Computed values

## an adlayer of SiH3 on Si-terminated PtSi(011) (axes b < a < c), 1.58 nm² cell
rev-vdW-DF2 results
remark: the surface itself rearranges; a forced packing, past saturation
work function Φ at 10.8 nm⁻²: 4.78 eV
mean Bader charge per adsorbate at 10.8 per nm²: 0.17 e

## wurtzite ZnO doped with 33.3% Mg on the cation sites, (0001) film, in-plane biaxial strain +3%, a single quasi-random Zn32Mg16O48 configuration
r2SCAN meta-GGA results
remark: not checked against measurements
cell length a: 3.344 angstrom
lattice parameter c: 4.980 angstrom

## molybdenum (Mo) [Im-3m], uniaxial tension along [100] superimposed on a constant hydrostatic tensile stress of 2 GPa, other stress components relaxed, stress and strain relative to the hydrostatic state
r2SCAN meta-GGA results
length of the most stretched Mo–Mo bond at 12.5% tensile strain: 3.554 angstrom
length of the most stretched Mo–Mo bond at 15% tensile strain: 3.633 angstrom

## hydroxylated monoclinic ZrO2(-111), with 4.5 bridging OH per nm², tetrakis(dimethylamido)zirconium adsorbed on a full inhibitor layer of acetic acid (bound by AcOH + OH* → C2H3O2* + H2O; 4.5 per nm²), less one molecule per cell,, 1.33 nm² cell
HSE06-D3(BJ)//r2SCAN+rVV10 results
remark: not checked against measurements
molecular adsorption energy, E(surface + molecule) − E(surface) − E(molecule): -1.13 eV

## Nb(110)/wz-Al0.67Sc0.33N(0001)/Nb(110) heterostructure under short-circuit conditions, 8 cation planes thick, ordered alloy with zigzag chains of the rarer cation, bcc Nb strained to fit the film, abrupt single-domain model, at the interface that the polarization points toward
r2SCAN+rVV10 results
remark: not checked against measurements; the electrode is strained by up to 5.1%
areal density of contacts between scandium in the film and niobium in the electrode: 13.3 per nm²
shortest Sc(film)–Nb(electrode) distance: 3.01 angstrom
mean contact distance d(Sc_film–Nb_electrode): 3.29 angstrom

## gaseous Cu(nacnac)(PH3), name: (N,N'-dimethyl-2,4-pentanediiminato)(phosphine)copper
binary-encounter-Bethe (BEB) theory on Hartree-Fock orbitals with an ωB97M-V threshold results
remark: not checked against measurements; Hartree-Fock's electronic state may differ from DFT's
electron-impact total ionization cross section (TICS) at 8 eV: 0.555 Å²
electron-impact total ionization cross section (TICS) at 10 eV: 1.27 Å²
electron-impact total ionization cross section (TICS) at 12 eV: 2.22 Å²
electron-impact total ionization cross section (TICS) at 15 eV: 4.14 Å²
electron-impact total ionization cross section (TICS) at 20 eV: 9.52 Å²
electron-impact total ionization cross section (TICS) at 30 eV: 17.9 Å²

## Mg-substituted Pbca HfO2 (antipolar orthorhombic), Mg/(all cations) = 3.12%, compensating O vacancy site fraction = 1.56%, film constrained in plane to the (111) net of the polar phase, biaxially strained by +2%, own lowest-energy orientation, alloy modeled by one Hf31MgO63 SQS
HSE06 on r2SCAN+rVV10 geometries results
remark: not checked against measurements
HOMO energy relative to the polar Pca2_1 film, anion-aligned: -0.06 eV
CBO with respect to the polar Pca21 film, aligned at the anions: 0.02 eV

## coincidence interface of C54 TiSi2(001) with Ta-terminated WC-type TaN(0001), interface built from 7 and 19 surface cells respectively, rotated 4.2° relative to each other, TaN strain components -1.2% and -1.8%, shortest cell edge a and longest c
DFT (PBEsol) results
remark: not checked against measurements; an idealized interface; its electronic or magnetic state is unsure
work of cleavage in TiSi2, interfacial layer retained at the interface: 3.29 J/m^2

## TiO2 in the rutile structure with Si occupying 1 of the Ti sites in 8 formula units, (110) film at +2% biaxial strain, space group P1, the ideal rutile cell's axes a ≤ b, single domain at 0 K and fixed strain
DFT (PBEsol) results
remark: the same calculation in r2SCAN+rVV10 missed its lab check; functionals disagree on how polar it is; for one orientation of the dopants; the cell is polar, so this may be a frozen ferroelectric's response; undoped rutile TiO2 comes out much too soft
average static dielectric constant: 210
static relative permittivity along the film normal: 86.0
static dielectric constant along a: 95.3
b-axis static k value: 110
c-axis static dielectric constant: 426

## gallium mononitride (GaN) [P63mc], ordered Al-for-Ga substitution (1 per 8 Ga sites), wurtzite, charge-neutral Ga7AlN8 supercell, space group P3m1, (10-10)[-12-10] shear, other stress components relaxed
r2SCAN meta-GGA results
Ga-N bond length (most elongated bond of this type) under a shear strain of 0%: 1.955 angstrom
Ga-N bond length (most elongated bond of this type) under a shear strain of 1.4%: 1.958 angstrom
Ga-N bond length (most elongated bond of this type) under a shear strain of 3.5%: 1.963 angstrom
Ga-N bond length (most elongated bond of this type) under a shear strain of 7%: 1.972 angstrom
Ga-N bond length (most elongated bond of this type) under a shear strain of 10.5%: 1.981 angstrom
Ga-N bond length (most elongated bond of this type) under a shear strain of 14%: 1.990 angstrom

## cubic boron monoarsenide [F-43m], Be at the B position, q = -1, n_def = 1 × 10²⁰ cm⁻³, no scattering by free carriers
HSE06 (partly with r2SCAN force constants) + T-matrix and Boltzmann transport results
remark: the same calculation in r2SCAN missed its lab check on dopants that give free carriers
average phonon-defect relaxation rate 1/τ at 1.5 THz, mass mismatch only: 0.00012 ns⁻¹
average phonon-defect relaxation rate 1/τ at 2 THz, mass mismatch only: 0.00039 ns⁻¹
average phonon-defect relaxation rate 1/τ at 3 THz, mass mismatch only: 0.0022 ns⁻¹
average phonon-defect relaxation rate 1/τ at 4 THz, mass mismatch only: 0.0099 ns⁻¹
average phonon-defect relaxation rate 1/τ at 6 THz, mass mismatch only: 0.035 ns⁻¹
average phonon-defect relaxation rate 1/τ at 8 THz, mass mismatch only: 0.0081 ns⁻¹

## regular zinc–oxygen bond near the interface of amorphous SiO2 deposited on amorphous InGaZnO4 (model 2), 0.1 Å into the amorphous SiO2 from interface 1, total charge 0, reaction: Zn-O + H2O → Zn-OH + H-O
HSE06 + transition-state theory with a kT/h prefactor results
remark: one path at one site in one model; not checked against measurements
log10(k_rev/s⁻¹) with zero-point energy correction at 125 °C: 5.3
log10(k_rev/s⁻¹) with zero-point energy correction at 400 °C: 8.6